According to rev-vdW-DF2//r2SCAN+rVV10, NO adsorbed on Si(111), with one CH3 on each top Si atom (coverage 0.87 per nm², reacted: split into N (on Si) and O (on Si), 1 N-O bond opened) (remark: not checked against measurements; other products may be lower) has an energy of reactive adsorption from the gas phase, negative for exothermic adsorption of -3.91 eV.

At the ωB97M-V//r2SCAN+rVV10 level, HNMe2 adsorbed on amorphous SiO2 with 4.1 OH per nm² (coverage 0.69 per nm², reacted: C2H8N (with H from the surface, unbound)) (remark: the same calculation in r2SCAN+rVV10 missed its lab check; one small patch, and a learned potential made the glass; the surface is metastable, as it has a lower form; other products may be lower) shows an energy of reactive adsorption from the gas phase, negative for exothermic adsorption of -0.94 eV.

According to ωB97M-V//r2SCAN+rVV10, SiMe3(OMe) adsorbed on hydroxylated monoclinic HfO2(-111), with 2.3 terminal OH and 2.3 bridging OH per nm² (coverage 0.76 per nm², reacted: split into SiC3H9 (on O) and CH3O (on Hf), 1 Si-O bond opened) (remark: not checked against measurements; other products may be lower) has an energy of reactive adsorption from the gas phase, negative for exothermic adsorption of -1.53 eV.

At the ωB97M-V//r2SCAN+rVV10 level, atomic S adsorbed on a-Al2O3 with 7.2 OH nm⁻² (coverage 0.90 per nm², reacted: SOH (with OH from the surface, on Al)) (remark: not checked against measurements; one small patch, and a learned potential made the glass; the surface is metastable, as it has a lower form; other products may be lower) shows an energy of reactive adsorption from the gas phase, negative for exothermic adsorption of -1.51 eV.